Simulation summary

| formula | system | theory | remark | IR intensity gained per cell (single-line equivalent at equal height) [km/mol] |
|---|---|---|---|---|
| hydroxylated (101) face of α-cristobalite SiO2 with 4.9 OH nm⁻² present as single silanols | gain peak (mostly the rock of CH3 bonded to N) in the infrared difference spectrum (after less before, reacting groups only, field normal to the surface, 20 cm-1 line width) of the step Al-O-H* + Hf(NMe2)4 → Al-O-Hf(NMe2)3* + HNMe2 (earlier: AlMe3 monomer binds at O-H and loses Me as CH4, then H2O replaces the grafted group's Me with OH, releasing CH4 (twice)), cell covering 1.6 square nanometres | r2SCAN+rVV10 | not checked against measurements; the product may have lower forms | 35 |